Calculated properties

| formula | system | method | remark | log10 θ$_{mol}$,eq (fractional, non-reactive) at 400 °C |
|---|---|---|---|---|
| amorphous SiO$_2$ with 4.1 OH/nm² | MoCl5 adsorbed on a full inhibitor layer of phenylphosphonic acid (bound by PhPO3H2 + OH* → PC6H6O3* + H2O; 3.4 per nm²), less one molecule per cell,, 1.45 nm² surface unit cell, gas-phase pressure of 10 Pa | transition-state theory on optB88-vdW//r2SCAN+rVV10 | not checked against measurements; one patch of a glass that a learned potential made; the slab has a lower form; with estimated vibrations | -0.1 |